Crystal	Symmetry	Functional	Re εr at 633 nm wavelength	Absorptive part ε2 of the complex permittivity for 633 nm light
La3Au4Si4	Immm	DFT-r2SCAN	4.4	17
In6Ga2Bi	C2/m	DFT-r2SCAN	-38	29
MgAu6Zn5	Cmmm	DFT-r2SCAN	-13	16
Pd8AgSi2	Immm	DFT-r2SCAN	-9.9	20